isolated V adatom at a close-packed step of the V(110) surface | DFT-PBEsol (remark: functionals disagree on its spin) | d_NN(V) at the step foot 2.30 Å | Bader charge at the foot of the step -0.09 e | Hirshfeld local magnetic moment magnitude at the bottom of the step 0.03 Bohr magnetons